Simulation summary

| crystal | system | functional | energy of mixing from NbW3S4Se4 and NbW3Te4Se4 as such sheets [meV/atom] |
|---|---|---|---|
| NbW3Te3SSe4 | sheet | SevenNet-l3i5 (machine-learned potential) | 7.426 |